First-principles data

* ferroelectric LiNbO3 [R3c], Fe on Nb's site, in the growth that favours it most: r2SCAN with HSE06 band edges (remark: further charges may be stable) formation energy with Fermi level at valence band top (charge +3) -1.88 eV, formation energy with Fermi level at valence band top (charge +2) -0.24 eV, formation energy with Fermi level at valence band top (charge +1) 0.80 eV, formation energy with Fermi level at valence band top (charge 0) 1.98 eV, formation energy with Fermi level at valence band top (charge -1) 4.39 eV, formation energy with Fermi level at valence band top (charge -2) 6.62 eV
* La4N2Se3 [C2/c], Se vacancy, site 4e at 0 0.4 0.25, in the growth that favours it most: r2SCAN+rVV10 with HSE06 band edges (remark: further charges may be stable) formation energy with Fermi level at valence band top (charge 0) 0.76 eV
* CaGa2Se4 [Fddd], Ca vacancy, site 8b at 0.12 0.12 0.62, in the growth that favours it most: r2SCAN with HSE06 band edges formation energy with Fermi level at valence band top (charge +2) 0.86 eV
* Ca3SiO [Pnma], Cl on O's site, in the growth that favours it most: r2SCAN with HSE06 band edges (remark: further charges may be stable) formation energy with Fermi level at valence band top (charge +1) 1.56 eV
* BaMg3(CO3)4 [R32], La-on-Ba substitution, in the growth that favours it most: r2SCAN with HSE06 band edges (remark: further charges may be stable) formation energy with Fermi level at valence band top (charge +1) -3.10 eV, formation energy with Fermi level at valence band top (charge 0) 1.97 eV, formation energy with Fermi level at valence band top (charge -1) 7.00 eV, formation energy with Fermi level at valence band top (charge -2) 12.91 eV, formation energy with Fermi level at valence band top (charge -3) 19.09 eV
* Rb2PdF6 [Fm-3m], interstitial Rb, in the growth that favours it most: r2SCAN with HSE06 band edges (remark: further charges may be stable) formation energy with Fermi level at valence band top (charge +1) -2.33 eV, formation energy with Fermi level at valence band top (charge 0) 0.11 eV
* La3ONS2 [C2/m], N antisite on the S site, site 4i at 0.21 0 0.16, in the growth that favours it most: r2SCAN with HSE06 band edges formation energy with Fermi level at valence band top (charge 0) 2.04 eV, formation energy with Fermi level at valence band top (charge -1) 2.97 eV
* rutile TiO2, Cl-on-O substitution, in the growth that favours it most: r2SCAN with HSE06 band edges (remark: further charges may be stable) formation energy with Fermi level at valence band top (charge +1) -1.16 eV
* Hg2(AsO4)F [C2/c], Gd-on-Hg substitution, site 8f at 0.05 0.25 0.49, in equilibrium with the phases into which the crystal would decompose: r2SCAN with HSE06 band edges (remark: further charges may be stable) formation energy with Fermi level at valence band top (charge +1) -0.60 eV, formation energy with Fermi level at valence band top (charge 0) 1.58 eV
* Ba2ZnO3 [C2/c], Ba on Zn's site, in the growth that favours it most: r2SCAN with HSE06 band edges (remark: further charges may be stable) formation energy with Fermi level at valence band top (charge 0) 2.35 eV
* monoclinic ZrO2 [P21/c], interstitial W, in the growth that favours it most: r2SCAN with HSE06 band edges (remark: further charges may be stable) formation energy with Fermi level at valence band top (charge 0) 6.72 eV
* Ca4MgSi2N6 [Fddd], Ca antisite on the Mg site, in the growth that favours it most: r2SCAN with HSE06 band edges formation energy with Fermi level at valence band top (charge 0) 0.39 eV